Computed values

According to r2SCAN+rVV10, WSi2(101) (I4/mmm) on Y2O3(110) (Ia-3) has a shortest distance across of 1.72 Å and an interface dipole of 3.06 eV.
According to a dielectric-dependent hybrid + spin-orbit coupling, the LaSc0.25In0.75O3–Ba0.5Sr0.5HfO3 heterointerface, (001) orientation, at the in-plane lattice constant of Ba0.5Sr0.5HfO3 has a hole barrier from the first layer into the second of 0.491 eV, a calculated first layer's gap of 5.405 eV and a calculated second layer's gap of 6.000 eV.
At the r2SCAN with HSE06 band edges level, the Nb3Ga2–GaSb(110) interface (remark: this method failed its lab check) shows an electron barrier of 0.26 eV and a hole barrier of 0.28 eV.
At the r2SCAN+rVV10 with HSE06 band edges level, Ru(0001) deposited on MgAl2O4(001) shows an electron barrier of 3.21 eV.
According to r²SCAN, the a-Al2O3–largely disordered Hf3Rh interface, interfacial oxygen 4.5 nm⁻² (remark: a learned potential made the glass; this method failed its lab check) has an effective work function of 3.665 eV.
According to r2SCAN+rVV10, BaPd(010) (Cmcm) on V3Sn(100) (Pm-3n) has a work of separation of 1.48 J/m², a shortest distance across of 2.56 Å and a contact potential of -2.39 eV.
According to r2SCAN+rVV10 with HSE06 band edges, the phosphorene/HfS3 vdW heterojunction has an electron barrier from the lower sheet into the upper of 0.813 eV.
According to r²SCAN, the LaIr2–AlSb(110) interface has an interface energy of 0.40 J/m².
At the r2SCAN+rVV10 with HSE06 band edges level, Ga2AsP(001) (P-4m2) [zincblende (100)] covered by Bi2TeO6(010) (Cmce) shows a valence offset (film less substrate) of -1.21 eV and a conduction offset (film less substrate) of 0.00 eV.
At the r²SCAN level, the a-HfO2–IrZr interface (remark: a learned potential made the glass; this method failed a lab check: effective work function on HfO₂) shows an effective work function of 3.814 eV.
At the r2SCAN+rVV10 level, the ZrN(100)–GaSe monolayer interface (remark: the sheet didn't stay whole) shows a unrelaxed work of separation of 1.222 J/m², a spacing of 2.894 Å, a work function of the contact of 2.200 eV and a change of vacuum level on adding the sheet of 1.662 eV.
At the r²SCAN level, the Hf3Si2–Si(001) interface, with segregated Te shows an interface energy of 1.18 J/m².
According to r2SCAN+rVV10 with HSE06 band edges, SrO(100) (Fm-3m) covered by CaAl4O7(110) (C2/c) has a valence offset (film less substrate) of -1.03 eV and a conduction offset (film less substrate) of 0.07 eV.
According to r2SCAN+rVV10, La2O3(01-11) (P-3m1) (distorted by relaxation) on FeCo(110) (Pm-3m) (remark: this method missed its lab check) has a static permittivity of the film along the normal of 24.9.
According to r2SCAN+rVV10, Rh(001) deposited on IrO2(110) has a work of separation of 2.84 J/m², a work of adhesion (at most twice the metal's surface energy) of 2.84 J/m², a contact angle of 94 degrees and a spacing of 1.49 Å.
According to r²SCAN, the Gd3Si5–Si(001) interface, with segregated Y has an interface energy of 0.62 J/m².
At the r2SCAN+rVV10 with HSE06 band edges level, Hf(0001) deposited on LiYF4(112) shows an electron barrier of 3.28 eV.
According to dielectric-dependent PBE0, the a-Sc0.7Al0.3O1.29N0.14/GaN interface (remark: a learned potential made the glass) has a calculated insulator gap of 5.274 eV.
According to r2SCAN+rVV10 with HSE06 band edges, TiPtSn(110) (F-43m) covered by Sr2B2O5(001) (P21/c) has a valence offset (film less substrate) of -4.00 eV and a conduction offset (film less substrate) of 0.96 eV.
At the HSE06 + spin-orbit coupling level, Hg0.25Cd0.75S0.625Te0.375/Hg0.375Zn0.1875Mg0.4375S on InP(001) shows an electron barrier from the first layer into the second of 0.353 eV, a hole barrier from the first layer into the second of 1.072 eV, a calculated first layer's gap of 0.660 eV and a calculated second layer's gap of 2.085 eV.
According to r2SCAN+rVV10 with HSE06 band edges, AlGaAs2(112) (P-4m2) [zincblende (110)] covered by Bi2SiO5(100) (Cmc21) has a valence offset (film less substrate) of -2.50 eV.
According to r2SCAN with HSE06 band edges, the a-HfO2–BaCa interface (remark: a learned potential made the glass; doubtful) has a hole barrier of 4.629 eV.
According to a dielectric-dependent hybrid + spin-orbit coupling, the BaSnO3–Ba0.5Ca0.5ZrO3 heterointerface, (001) orientation, at the in-plane lattice constant of Ba0.5Ca0.5ZrO3 (remark: this method failed a lab check: barrier for electrons) has an electron barrier from the first layer into the second of 2.507 eV.
According to r2SCAN+rVV10, Pm-3m NbRh3(111) on R-3c Al2O3(0001) (remark: this method failed a lab check: work of separation) has a work of separation of 2.09 J/m².
According to r2SCAN+rVV10, Pnma YF3(010) on Fm-3m TiN(100) (remark: this method missed its lab check) has a static permittivity of the film along the normal of 8.95.
According to HSE06 + spin-orbit coupling, the AlGaAs (56.25% Al)–AlAsSb (12.5% Sb) heterointerface, (001) orientation, at the in-plane lattice constant of GaAs has an electron barrier from the first layer into the second of -0.290 eV, a hole barrier from the first layer into the second of -0.043 eV, a calculated first layer's gap of 1.956 eV and a calculated second layer's gap of 1.624 eV.
At the r2SCAN+rVV10 level, Ni3Sn4(100) (C2/m) on Mo(110) (Im-3m) shows a work of separation of 3.38 J/m², a shortest distance across of 2.39 Å and a contact potential of -0.16 eV.
According to r2SCAN+rVV10 with HSE06 band edges, Fm-3m Ar(100) on I4/mmm Ca2ZnN2(001) has a valence offset (film less substrate) of -8.85 eV and a conduction offset (film less substrate) of -0.04 eV.
At the r2SCAN with hybrid band edges level, the a-Sc0.6Si0.4O1.03N0.44/GaN interface (remark: a learned potential made the glass; this method failed a lab check: barrier for electrons) shows an electron barrier of 2.226 eV.
At the r2SCAN+rVV10 level, In(101) (I4/mmm) on As2Te3(100) (C2/m) shows a shortest distance across of 2.84 Å and an interface dipole of -0.41 eV.
According to r2SCAN with HSE06 band edges, the TaPt2–InAlP2(001) interface (remark: this method failed its lab check) has an electron barrier of 1.21 eV and a hole barrier of 1.02 eV.
At the r²SCAN level, Y5Sn3 on 4H-SiC(000-1) shows an interface energy of 1.81 J/m².